Simulation summary

DFT (PBEsol) predicts that YInN2 [Cmmm] has a unit cell dimension a of 6.713 Å, a b-axis lattice constant of 13.34 Å, a lattice parameter c of 4.812 Å, a calculated density of 7.143 g/cm³ and an average distance from each atom to its closest neighbor of 2.341 Å.